formula, symmetry, case, functional, workfunction [eV]
(001) BaAl4 surface, #139, Al termination above 2 Al, r²SCAN, 4.01